DFT results

Crystal & System & Theory & Result \\
\hline
gaseous OCH2CF3 & name: 2,2,2-trifluoroethoxyl radical & ωB97M-V//ωB97X-D3(BJ) & O 2p contribution to the hole orbital after ionisation without geometry relaxation 72 %; C 2p contribution to the hole orbital after ionisation without geometry relaxation 9 %; F 2p contribution to the hole orbital after ionisation without geometry relaxation 8 %; H 1s contribution to the hole orbital after ionisation without geometry relaxation 6 %; r_rms (ionized orbital, vertical ionization) 1.4 Å \\
gaseous SiMe3(OAc) & name: (acetato)trimethylsilane & ωB97M-V//ωB97X-D3(BJ) & O 2p contribution to the hole orbital after ionisation without geometry relaxation 84 %; C 2p contribution to the hole orbital after ionisation without geometry relaxation 10 %; r_rms (ionized orbital, vertical ionization) 1.5 Å \\
gaseous IO & name: iodine monoxide & ωB97M-V//ωB97X-D3(BJ) & O 2p contribution to the hole orbital after ionisation without geometry relaxation 50 %; I 5p contribution to the hole orbital after ionisation without geometry relaxation 49 %; r_rms (ionized orbital, vertical ionization) 1.6 Å \\
gaseous GeF3(OH) & name: trifluoro(hydroxy)germane & ωB97M-V//ωB97X-D3(BJ) & O 2p contribution to the hole orbital after ionisation without geometry relaxation 90 %; F 2p contribution to the hole orbital after ionisation without geometry relaxation 8 %; r_rms (ionized orbital, vertical ionization) 1.1 Å \\
gaseous BF2(OH) & name: difluoro(hydroxy)borane & ωB97M-V//ωB97X-D3(BJ) & O 2p contribution to the hole orbital after ionisation without geometry relaxation 81 %; F 2p contribution to the hole orbital after ionisation without geometry relaxation 16 %; r_rms (ionized orbital, vertical ionization) 1.2 Å \\
gaseous Si(OH)2(OMe)2 & name: dihydroxydimethoxysilane & ωB97M-V//ωB97X-D3(BJ) & O 2p contribution to the hole orbital after ionisation without geometry relaxation 76 %; H 1s contribution to the hole orbital after ionisation without geometry relaxation 14 %; C 2p contribution to the hole orbital after ionisation without geometry relaxation 8 %; r_rms (ionized orbital, vertical ionization) 2.0 Å \\
gaseous GeO & name: germanium monoxide & ωB97M-V//ωB97X-D3(BJ) & O 2p contribution to the hole orbital after ionisation without geometry relaxation 61 %; Ge 4s contribution to the hole orbital after ionisation without geometry relaxation 17 %; Ge 4p contribution to the hole orbital after ionisation without geometry relaxation 16 %; weight of the vertical-ionisation hole orbital outside the span of the occupied free-atom shells 4 %; r_rms (ionized orbital, vertical ionization) 1.5 Å \\
gaseous PO(OMe) & name: methoxooxophosphorus & ωB97M-V//ωB97X-D3(BJ) & O 2p contribution to the hole orbital after ionisation without geometry relaxation 60 %; P 3s contribution to the hole orbital after ionisation without geometry relaxation 18 %; P 3p contribution to the hole orbital after ionisation without geometry relaxation 13 %; weight of the vertical-ionisation hole orbital outside the span of the occupied free-atom shells 4 %; r_rms (ionized orbital, vertical ionization) 1.5 Å \\
gaseous Ag(OH) & name: hydroxosilver & ωB97M-V//ωB97X-D3(BJ) & O 2p contribution to the hole orbital after ionisation without geometry relaxation 92 %; Ag 4d contribution to the hole orbital after ionisation without geometry relaxation 6 %; r_rms (ionized orbital, vertical ionization) 1.1 Å \\
gaseous SbO2 & name: antimony dioxide & ωB97M-V//ωB97X-D3(BJ) & O 2p contribution to the hole orbital after ionisation without geometry relaxation 90 %; Sb 5s contribution to the hole orbital after ionisation without geometry relaxation 4 %; r_rms (ionized orbital, vertical ionization) 1.4 Å \\
gaseous ZnCl(dmae) & name: chloro(2-dimethylaminoethoxo)zinc & ωB97M-V//ωB97X-D3(BJ) & O 2p contribution to the hole orbital after ionisation without geometry relaxation 74 %; H 1s contribution to the hole orbital after ionisation without geometry relaxation 13 %; C 2p contribution to the hole orbital after ionisation without geometry relaxation 4 %; r_rms (ionized orbital, vertical ionization) 1.5 Å \\
gaseous SiF3(OtBu) & name: (tert-butoxy)trifluorosilane & ωB97M-V//ωB97X-D3(BJ) & O 2p contribution to the hole orbital after ionisation without geometry relaxation 44 %; C 2p contribution to the hole orbital after ionisation without geometry relaxation 40 %; H 1s contribution to the hole orbital after ionisation without geometry relaxation 7 %; r_rms (ionized orbital, vertical ionization) 1.7 Å \\
gaseous NbO2Cl & name: chlorodioxoniobium & ωB97M-V//ωB97X-D3(BJ) & O 2p contribution to the hole orbital after ionisation without geometry relaxation 98 %; r_rms (ionized orbital, vertical ionization) 1.6 Å \\
gaseous Sc(OMe)3 & name: trimethoxoscandium & ωB97M-V//ωB97X-D3(BJ) & O 2p contribution to the hole orbital after ionisation without geometry relaxation 79 %; H 1s contribution to the hole orbital after ionisation without geometry relaxation 14 %; C 2p contribution to the hole orbital after ionisation without geometry relaxation 5 %; r_rms (ionized orbital, vertical ionization) 2.6 Å \\
gaseous Ge(O)H2 & name: dihydridooxogermanium & ωB97M-V//ωB97X-D3(BJ) & O 2p contribution to the hole orbital after ionisation without geometry relaxation 87 %; H 1s contribution to the hole orbital after ionisation without geometry relaxation 12 %; r_rms (ionized orbital, vertical ionization) 1.2 Å \\
gaseous ZrO(OH)2 & name: dihydroxooxozirconium & ωB97M-V//ωB97X-D3(BJ) & O 2p contribution to the hole orbital after ionisation without geometry relaxation 83 %; Zr 4d contribution to the hole orbital after ionisation without geometry relaxation 8 %; r_rms (ionized orbital, vertical ionization) 1.4 Å \\
gaseous MgCl(OMe) & name: chloro(methoxo)magnesium & ωB97M-V//ωB97X-D3(BJ) & O 2p contribution to the hole orbital after ionisation without geometry relaxation 76 %; H 1s contribution to the hole orbital after ionisation without geometry relaxation 15 %; C 2p contribution to the hole orbital after ionisation without geometry relaxation 6 %; r_rms (ionized orbital, vertical ionization) 1.3 Å \\
gaseous Sn(OtBu)3 & name: tris(tert-butoxo)tin & ωB97M-V//ωB97X-D3(BJ) & O 2p contribution to the hole orbital after ionisation without geometry relaxation 37 %; Sn 5s contribution to the hole orbital after ionisation without geometry relaxation 26 %; Sn 5p contribution to the hole orbital after ionisation without geometry relaxation 24 %; C 2p contribution to the hole orbital after ionisation without geometry relaxation 7 %; r_rms (ionized orbital, vertical ionization) 2.1 Å \\
gaseous Zr(NCO)(OMe)3 & name: (isocyanato)trimethoxozirconium & ωB97M-V//ωB97X-D3(BJ) & O 2p contribution to the hole orbital after ionisation without geometry relaxation 47 %; N 2p contribution to the hole orbital after ionisation without geometry relaxation 44 %; r_rms (ionized orbital, vertical ionization) 2.4 Å \\
gaseous SiOF(OH) & name: fluoro(hydroxo)oxosilicon & ωB97M-V//ωB97X-D3(BJ) & O 2p contribution to the hole orbital after ionisation without geometry relaxation 90 %; Si 3p contribution to the hole orbital after ionisation without geometry relaxation 6 %; r_rms (ionized orbital, vertical ionization) 1.1 Å \\
gaseous PtO(OH)2 & name: dihydroxooxoplatinum & ωB97M-V//ωB97X-D3(BJ) & O 2p contribution to the hole orbital after ionisation without geometry relaxation 71 %; Pt 5d contribution to the hole orbital after ionisation without geometry relaxation 27 %; r_rms (ionized orbital, vertical ionization) 1.3 Å \\
gaseous Ga(OMe) & name: methoxogallium & ωB97M-V//ωB97X-D3(BJ) & O 2p contribution to the hole orbital after ionisation without geometry relaxation 45 %; Ga 4s contribution to the hole orbital after ionisation without geometry relaxation 31 %; Ga 4p contribution to the hole orbital after ionisation without geometry relaxation 10 %; H 1s contribution to the hole orbital after ionisation without geometry relaxation 7 %; C 2p contribution to the hole orbital after ionisation without geometry relaxation 4 %; r_rms (ionized orbital, vertical ionization) 1.9 Å \\
gaseous TeOF4 & name: tetrafluorooxotellurium & ωB97M-V//ωB97X-D3(BJ) & O 2p contribution to the hole orbital after ionisation without geometry relaxation 89 %; F 2p contribution to the hole orbital after ionisation without geometry relaxation 6 %; r_rms (ionized orbital, vertical ionization) 1.1 Å \\
gaseous Sn(OH)4 & name: tetrahydroxotin & ωB97M-V//ωB97X-D3(BJ) & O 2p contribution to the hole orbital after ionisation without geometry relaxation 97 %; r_rms (ionized orbital, vertical ionization) 2.1 Å \\